First-principles data

PBEsol+DMFT gives a neutral Ti monovacancy in TiMn2Al [Fm-3m, #225] (supercell of 32 atoms) a max. long-lived d moment (PM state) of 2.437 μ_B and a max. instantaneous d moment of 2.929 μ_B.

r²SCAN gives the (100) surface of CaPd4In2 [P42/mnm] (11.7 Å film) a γ_surf of 1.08 J/m².

PET-OMAD-S (machine-learned potential) predicts that the CsTl2NbTe4(001) surface [I-42m, #121] (d_slab = 4.5 Å) has a γ_surf of 0.11 J/m².

TM gives Ge-site In in Ti2Ge [I4/mcm, #140] (site fraction 1/8) an electronic density of states near the Fermi level (within about 0.4 eV) of 0.726 states/eV per atom.